Computed values

GGA-PBEsol gives the (010) surface of Ba2GeO2Te2 in P21/m (15.9 Å film) a theoretical energy band gap of 1.03 eV.